{"formula": "antipolar ZrO2 (Pbca, No. 61) with 6.25% N occupancy of the anion positions and 3.12% of the O positions unoccupied to compensate", "case": "supercell of Zr32O58N4, σij = 0 for all components", "xc": "LDA", "remark": "not checked against measurements; the polar phase is strongly distorted; a more distorted form of the stress-free polar phase is lower", "energy difference from the polar Pca2_1 phase, E − E(Pca2_1) [meV per formula unit]": -17.7}
{"formula": "m-Hf0.5Zr0.5O2 (space group P21/c) with substitutional Gd at 6.25% and Si at 3.12% of cation sites plus charge-compensating vacancies at 1.56% of O sites", "case": "fully relaxed, single Zr15Hf14Gd2SiO63 SQS", "xc": "PBEsol", "remark": "not checked against measurements", "energy difference from the polar Pca2_1 phase, E − E(Pca2_1) [meV per formula unit]": -42.0}
{"formula": "Gd,Nb co-doped antipolar orthorhombic Pbca ZrO2 with 3.12% Gd and 3.12% Nb on the cation sites", "case": "fully relaxed, single Zr30GdNbO64 SQS", "xc": "r2SCAN", "remark": "not checked against measurements", "energy difference from the polar Pca2_1 phase, E − E(Pca2_1) [meV per formula unit]": -9.9}
{"formula": "(La, Ta) co-doped monoclinic HfO2 (P21/c) with 3.12% La and 3.12% Ta on the cation sites", "case": "fully relaxed, single Hf30LaTaO64 SQS", "xc": "r2SCAN", "remark": "not checked against measurements", "energy difference from the polar Pca2_1 phase, E − E(Pca2_1) [meV per formula unit]": -51.0}
{"formula": "tetragonal (P42/nmc) Hf0.5Zr0.5O2 with Gd on 18.8% of the cation sites and compensating vacancies on 4.69% of the O sites", "case": "stress-free, one quasi-random Hf13Zr13Gd6O61 cell", "xc": "r2SCAN", "remark": "the same calculation in r2SCAN+rVV10 missed its lab check; the polar phase is strongly distorted; a more distorted form of the stress-free polar phase is lower; the tetragonal cell is distorted, and is tetragonal only on average; nearer to cubic than to tetragonal", "energy difference from the polar Pca2_1 phase, E − E(Pca2_1) [meV per formula unit]": -74.7}
{"formula": "ZrO2 in the tetragonal P42/nmc structure with La replacing 6.25% of the cations, charge-balanced by vacancies on 1.56% of the O sites", "case": "fully relaxed, single Zr30La2O63 SQS", "xc": "r2SCAN", "remark": "the same calculation in r2SCAN+rVV10 missed its lab check", "energy difference from the polar Pca2_1 phase, E − E(Pca2_1) [meV per formula unit]": 4.1}
{"formula": "monoclinic (P21/c) Hf0.5Zr0.5O2 with Te on 12.5% of the cation sites", "case": "stress-free, one quasi-random Hf14Zr14Te4O64 cell", "xc": "HSE06 on r2SCAN+rVV10 geometries", "remark": "not checked against measurements", "energy difference from the polar Pca2_1 phase, E − E(Pca2_1) [meV per formula unit]": -70.1}
{"formula": "monoclinic P21/c HfO2", "case": "at its own relaxed lattice constants", "xc": "HSE06 on r2SCAN+rVV10 geometries", "remark": "not checked against measurements", "energy difference from the polar Pca2_1 phase, E − E(Pca2_1) [meV per formula unit]": -69.3}
{"formula": "antipolar orthorhombic (Pbca) ZrO2 with Y on 12.5% of the cation sites and compensating vacancies on 3.12% of the O sites, with the dopants filling adjacent cation planes in turn, normal to the polar phase's a axis", "case": "stress-free, Zr28Y4O62 cell", "xc": "r2SCAN", "remark": "not checked against measurements; the polar phase is strongly distorted", "energy difference from the polar Pca2_1 phase, E − E(Pca2_1) [meV per formula unit]": -3.4}
{"formula": "antipolar orthorhombic (Pbca) ZrO2 with Ga on 12.5% of the cation sites and compensating vacancies on 3.12% of the O sites", "case": "stress-free, one quasi-random Zr28Ga4O62 cell", "xc": "HSE06 on r2SCAN+rVV10 geometries", "remark": "not checked against measurements; the polar phase is strongly distorted", "energy difference from the polar Pca2_1 phase, E − E(Pca2_1) [meV per formula unit]": 39.0}
{"formula": "Y-doped antipolar o-ZrO2 (Pbca), Y on 6.25% of cation sites, 1.56% compensating and 1.56% uncompensated V_O as fractions of O sites", "case": "fully relaxed, single Zr30Y2O62 SQS", "xc": "r2SCAN", "remark": "not checked against measurements", "energy difference from the polar Pca2_1 phase, E − E(Pca2_1) [meV per formula unit]": -4.7}
{"formula": "monoclinic (P21/c) Hf0.5Zr0.5O2 with Ta on 6.25% of the cation sites and N on 3.12% of the anion sites", "case": "stress-free, one quasi-random Hf15Zr15Ta2O62N2 cell", "xc": "r2SCAN+rVV10", "remark": "not checked against measurements", "energy difference from the polar Pca2_1 phase, E − E(Pca2_1) [meV per formula unit]": -45.2}
{"formula": "tin-doped monoclinic HfO2, S.G. P21/c, 3.12% cation-site doping, 1.56% of O sites vacant and uncompensated", "case": "fully relaxed, single Hf31SnO63 SQS", "xc": "r2SCAN", "remark": "not checked against measurements", "energy difference from the polar Pca2_1 phase, E − E(Pca2_1) [meV per formula unit]": -47.7}
{"formula": "Hf0.5Zr0.5O2 in the tetragonal P42/nmc structure with B replacing 12.5% of the cations, charge-balanced by vacancies on 3.12% of the O sites", "case": "fully relaxed, single Hf14Zr14B4O62 SQS", "xc": "r2SCAN+rVV10", "remark": "this method missed its lab check; the tetragonal cell is distorted, and is tetragonal only on average", "energy difference from the polar Pca2_1 phase, E − E(Pca2_1) [meV per formula unit]": 68.4}
{"formula": "substoichiometric antipolar Pbca HfO2 missing 4.69% of its oxygen atoms, with the vacancies uncompensated", "case": "supercell of Hf32O61, σij = 0 for all components", "xc": "LDA", "remark": "not checked against measurements", "energy difference from the polar Pca2_1 phase, E − E(Pca2_1) [meV per formula unit]": -19.7}
{"formula": "monoclinic (P21/c) HfO2 with Er on 6.25% of the cation sites and compensating vacancies on 1.56% of the O sites", "case": "stress-free, one quasi-random Hf30Er2O63 cell", "xc": "r2SCAN", "remark": "not checked against measurements", "energy difference from the polar Pca2_1 phase, E − E(Pca2_1) [meV per formula unit]": -53.2}
{"formula": "tetragonal (P42/nmc) Hf0.5Zr0.5O2 with Sc on 3.12% of the cation sites and Ta on 3.12% of the cation sites", "case": "stress-free, one quasi-random Hf15Zr15ScTaO64 cell", "xc": "LDA", "remark": "the same calculation in r2SCAN+rVV10 missed its lab check", "energy difference from the polar Pca2_1 phase, E − E(Pca2_1) [meV per formula unit]": 41.1}
{"formula": "non-polar orthorhombic (Pbcn) HfO2 with uncompensated vacancies on 1.56% of the O sites", "case": "supercell of Hf32O63, σij = 0 for all components", "xc": "r2SCAN", "remark": "not checked against measurements", "energy difference from the polar Pca2_1 phase, E − E(Pca2_1) [meV per formula unit]": 39.0}
{"formula": "nonpolar orthorhombic Pbcn polymorph of HfO2 at cation fractions of 6.25% Al and 6.25% Nb", "case": "fully relaxed, single Hf28Al2Nb2O64 SQS", "xc": "PBEsol", "remark": "not checked against measurements", "energy difference from the polar Pca2_1 phase, E − E(Pca2_1) [meV per formula unit]": 28.1}
{"formula": "Sn-doped antipolar orthorhombic Pbca Hf0.5Zr0.5O2 with 6.25% of the cation sites occupied by Sn", "case": "fully relaxed, single Hf15Zr15Sn2O64 SQS", "xc": "r2SCAN+rVV10", "remark": "not checked against measurements", "energy difference from the polar Pca2_1 phase, E − E(Pca2_1) [meV per formula unit]": -15.4}
{"formula": "Lu+Nb co-substituted Hf0.5Zr0.5O2 with the tetragonal P42/nmc structure (cation-site fractions: 12.5% Lu, 12.5% Nb)", "case": "fully relaxed, single Hf12Zr12Lu4Nb4O64 SQS", "xc": "r2SCAN+rVV10", "remark": "this method missed its lab check", "energy difference from the polar Pca2_1 phase, E − E(Pca2_1) [meV per formula unit]": 8.7}
{"formula": "Dy-substituted m-phase HfO2 (P21/c) with a Dy cation fraction of 6.25% and a compensating O-vacancy fraction of 1.56%", "case": "fully relaxed, single Hf30Dy2O63 SQS", "xc": "r2SCAN", "remark": "not checked against measurements", "energy difference from the polar Pca2_1 phase, E − E(Pca2_1) [meV per formula unit]": -51.3}
{"formula": "Ga,Nb co-doped antipolar orthorhombic Pbca ZrO2 with 6.25% Ga and 6.25% Nb on the cation sites", "case": "fully relaxed, single Zr28Ga2Nb2O64 SQS", "xc": "r2SCAN", "remark": "not checked against measurements", "energy difference from the polar Pca2_1 phase, E − E(Pca2_1) [meV per formula unit]": 11.3}
{"formula": "tetragonal P42/nmc phase of HfO2 in which aluminum replaces 12.5% of the cations, filling consecutive cation planes normal to the polar phase's b axis one at a time, and 3.12% of the oxygen atoms are removed for charge balance", "case": "supercell of Hf28Al4O62, σij = 0 for all components", "xc": "r2SCAN", "remark": "the same calculation in r2SCAN+rVV10 missed its lab check", "energy difference from the polar Pca2_1 phase, E − E(Pca2_1) [meV per formula unit]": -2.0}
{"formula": "non-polar orthorhombic (Pbcn) Hf0.75Zr0.25O2 with uncompensated vacancies on 1.56% of the O sites", "case": "fully relaxed, single Hf24Zr8O63 SQS", "xc": "PBEsol", "remark": "not checked against measurements", "energy difference from the polar Pca2_1 phase, E − E(Pca2_1) [meV per formula unit]": 92.8}
{"formula": "non-polar orthorhombic HfO2 (space group Pbcn) doped with 3.12 cat.% Ba and charge-balanced by oxygen vacancies on 1.56% of oxygen sites", "case": "fully relaxed, single Hf31BaO63 SQS", "xc": "HSE06 on r2SCAN+rVV10 geometries", "remark": "not checked against measurements", "energy difference from the polar Pca2_1 phase, E − E(Pca2_1) [meV per formula unit]": 8.4}
{"formula": "antipolar orthorhombic (Pbca) HfO2 with Zr on 50% of the cation sites, with the dopants filling adjacent cation planes in turn, normal to the polar phase's a axis", "case": "supercell of Hf16Zr16O64, σij = 0 for all components", "xc": "r2SCAN+rVV10", "remark": "not checked against measurements", "energy difference from the polar Pca2_1 phase, E − E(Pca2_1) [meV per formula unit]": -17.1}
{"formula": "monoclinic (P21/c) Hf0.5Zr0.5O2 with Te on 3.12% of the cation sites", "case": "stress-free, one quasi-random Zr16Hf15TeO64 cell", "xc": "r2SCAN+rVV10", "remark": "not checked against measurements", "energy difference from the polar Pca2_1 phase, E − E(Pca2_1) [meV per formula unit]": -39.4}
{"formula": "Si-substituted Pbcn HfO2 (6.25% of cation sites) containing uncompensated O-site vacancies on 1.56% of O sites", "case": "fully relaxed, single Hf30Si2O63 SQS", "xc": "HSE06 on r2SCAN+rVV10 geometries", "remark": "not checked against measurements", "energy difference from the polar Pca2_1 phase, E − E(Pca2_1) [meV per formula unit]": 5.7}
{"formula": "Pbca Hf0.5Zr0.5O2 doped with V on 12.5% of cation sites, charge-compensated by vacancies on 3.12% of cation sites", "case": "fully relaxed, single Zr14Hf13V4O64 SQS", "xc": "r2SCAN", "remark": "not checked against measurements", "energy difference from the polar Pca2_1 phase, E − E(Pca2_1) [meV per formula unit]": 39.8}
{"formula": "nonpolar orthorhombic Pbcn HfO2 co-doped with 6.25% La on the cation sublattice and 3.12% F on the anion sublattice", "case": "fully relaxed, single Hf30La2O62F2 SQS", "xc": "r2SCAN+rVV10", "remark": "not checked against measurements", "energy difference from the polar Pca2_1 phase, E − E(Pca2_1) [meV per formula unit]": 58.4}
{"formula": "non-polar orthorhombic (Pbcn) HfO2 with Bi on 6.25% of the cation sites and compensating vacancies on 1.56% of the O sites", "case": "stress-free, one quasi-random Hf30Bi2O63 cell", "xc": "PBEsol", "remark": "not checked against measurements", "energy difference from the polar Pca2_1 phase, E − E(Pca2_1) [meV per formula unit]": 59.1}